optB86b-vdW predicts that Hf₂AsTe₂ (space group No. 166) has a mean atomic volume of 25 Å³ per atom.
r2SCAN+rVV10 gives GeSCl₂ (space group No. 52) a magnetic moment of 0.0 μB/atom.